DFT results

r2SCAN meta-GGA gives tetragonal NbNiGe in I4/mmm, tetragonal a resistivity times mean free path, ρλ (along c) of 11.21 10⁻¹⁶ Ω m².
DFT (PBEsol) predicts that trigonal Au₂ZnGa₂ in P3̄m1, trigonal (at the lattice parameters of Pt₂ZnGa₂) has a resistivity times mean free path, ρλ (along c) of 11.16 10⁻¹⁶ Ω m².